With optPBE-vdW, we obtain for NY<sub>5</sub> (R-3m) a ΔE<sub>f</sub> of -0.6 eV atom⁻¹. With DFT (r2SCAN), we obtain for Co<sub>5</sub>Pd<sub>2</sub> (C2/m) (remark: doubtful: it includes the strain energy of another functional's geometry) a ΔE<sub>f</sub> of 0.0 eV atom⁻¹. With DFT-PBEsol, we obtain for NaO<sub>9</sub>Rb<sub>2</sub>Ta<sub>3</sub> (P-3m1) a ΔE<sub>f</sub> of -2.7 eV atom⁻¹. Calculations on AsGa<sub>8</sub>N<sub>4</sub>P<sub>2</sub>Sb (Cm) with PET-OMat-S (machine-learned potential) yield a ΔE<sub>f</sub> of -0.1 eV atom⁻¹. With LAK, we obtain for B<sub>6</sub>BiP<sub>3</sub>Sb<sub>2</sub> (P3m1) a ΔE<sub>f</sub> of 0.2 eV atom⁻¹. Calculations on Nb2CSe2 (P-3m1) with vdW-DF3-opt2 yield a ΔE<sub>f</sub> of -0.9 eV atom⁻¹. With DFT (r2SCAN), we obtain for Be<sub>4</sub>HgS<sub>2</sub>Te<sub>3</sub> (R3m) a ΔE<sub>f</sub> of -0.5 eV atom⁻¹. With DFT-PBEsol, we obtain for As<sub>2</sub>Cu<sub>2</sub>Lu (P-3m1) a ΔE<sub>f</sub> of -0.6 eV atom⁻¹. With DFT (LDA), we obtain for Al<sub>2</sub>LaPt<sub>2</sub> (P4/nmm) (remark: doubtful: it includes the strain energy of another functional's geometry) a ΔE<sub>f</sub> of -1.1 eV atom⁻¹. With DFT-PBEsol, we obtain for CuS<sub>6</sub>Y<sub>3</sub> (P-1) a ΔE<sub>f</sub> of -1.6 eV atom⁻¹. With DFT (r2SCAN), we obtain for Hf<sub>4</sub>MgN<sub>2</sub>S (P-6m2) a ΔE<sub>f</sub> of -1.4 eV atom⁻¹. Calculations on HgPdY (P-62m) with DFT-PBEsol yield a ΔE<sub>f</sub> of -0.8 eV atom⁻¹. Calculations on cubic CaO<sub>3</sub>Ti (Pm-3m) with DFT-PBEsol yield a ΔE<sub>f</sub> of -3.2 eV atom⁻¹. As measured, CaO3Ti (perovskite, Pnma) has a formation enthalpy of -1661 kJ/mol (298.15 K). With DFT-PBEsol, we obtain for Al<sub>2</sub>B<sub>2</sub>MoNb<sub>3</sub> (P3m1) a ΔE<sub>f</sub> of -0.4 eV atom⁻¹. With DFT (r2SCAN), we obtain for AlCo<sub>8</sub>Ir<sub>4</sub>TaTi<sub>2</sub> (Fmm2) a ΔE<sub>f</sub> of -0.4 eV atom⁻¹. Calculations on AgHfMgY (P4mm) with hybrid DFT (HSE06) (remark: doubtful: it includes the strain energy of another functional's geometry) yield a ΔE<sub>f</sub> of 0.0 eV atom⁻¹.